Task: estimate the r²SCAN on PBEsol geometries result for site-exchange disorder in RhSi [Pnma] (long-range order parameter S = 0.50, with 1 fully ordered and 0 fully disordered) (remark: the lattice partly rebuilt itself on relaxing; a cell changed shape, which a film might not allow; not fully relaxed).
Answer: approximate relative contribution of silicon to the PDOS at EF 13 % and approximate relative contribution of rhodium to the PDOS at EF 87 %

Task: estimate the r²SCAN on PBEsol geometries result for random substitution of tantalum by rhodium in Ta [Im-3m] (12.0 defects per 100 lattice sites).
Answer: approximate relative contribution of tantalum to the PDOS at EF 92 % and approximate relative contribution of rhodium to the PDOS at EF 8 %

Q: What does r²SCAN on PBEsol geometries give for random substitution of silicon by aluminum in CoSi2 [Fm-3m] (Si-site fraction 18%, overall site fraction 12.1/100)?
A: The approximate relative contribution of cobalt to the PDOS at EF is 78 %, the approximate relative contribution of silicon to the PDOS at EF is 19 % and the approximate relative contribution of aluminum to the PDOS at EF is 3 %.

Q: What does r²SCAN on PBEsol geometries give for randomly distributed Cu vacancies in Al3Cu2 [P-3m1] (Cu-site fraction 15%, overall site fraction 6.0/100)?
A: The approximate relative contribution of aluminum to the PDOS at EF is 41 % and the approximate relative contribution of copper to the PDOS at EF is 59 %.

Task: estimate the r²SCAN on PBEsol geometries result for random substitution of aluminum by fluorine in Al [Fm-3m] (5.8 defects per 100 lattice sites) (remark: many defects may have changed form on relaxing).
Answer: approximate relative contribution of aluminum to the PDOS at EF 97 % and approximate relative contribution of fluorine to the PDOS at EF 3 %

Task: estimate the r²SCAN on PBEsol geometries result for random substitution of molybdenum by zinc in Mo [Im-3m] (3.0 defects per 100 lattice sites).
Answer: approximate relative contribution of molybdenum to the PDOS at EF 99 % and approximate relative contribution of zinc to the PDOS at EF 1 %

Task: estimate the r²SCAN on PBEsol geometries result for site-exchange disorder in LuSi [Cmcm] (long-range order parameter S = 0.75, with 1 fully ordered and 0 fully disordered) (remark: the lattice partly rebuilt itself on relaxing; a cell changed shape, which a film might not allow; not fully relaxed).
Answer: approximate relative contribution of lutetium to the PDOS at EF 86 % and approximate relative contribution of silicon to the PDOS at EF 14 %

Q: What does r²SCAN on PBEsol geometries give for randomly placed Pd atoms on Ni sites in NiSi [Pnma] (12.0 per 100 lattice sites, or 24% of the Ni sites)?
A: The approximate relative contribution of nickel to the PDOS at EF is 66 %, the approximate relative contribution of silicon to the PDOS at EF is 21 % and the approximate relative contribution of palladium to the PDOS at EF is 13 %.

Task: estimate the r²SCAN on PBEsol geometries result for random substitution of tungsten by ruthenium in W [Im-3m] (6.0 defects per 100 lattice sites).
Answer: approximate relative contribution of tungsten to the PDOS at EF 85 % and approximate relative contribution of ruthenium to the PDOS at EF 15 %

Q: What does r²SCAN on PBEsol geometries give for random substitution of iridium by iodine in Ir [Fm-3m] (5.8 defects per 100 lattice sites)?
A: The approximate relative contribution of iridium to the PDOS at EF is 98 % and the approximate relative contribution of iodine to the PDOS at EF is 2 %.

Task: estimate the r²SCAN on PBEsol geometries result for random substitution of aluminum by copper in ScAl3 [Pm-3m] (Al-site fraction 8%, overall site fraction 5.8/100).
Answer: approximate relative contribution of scandium to the PDOS at EF 68 %, approximate relative contribution of aluminum to the PDOS at EF 24 % and approximate relative contribution of copper to the PDOS at EF 8 %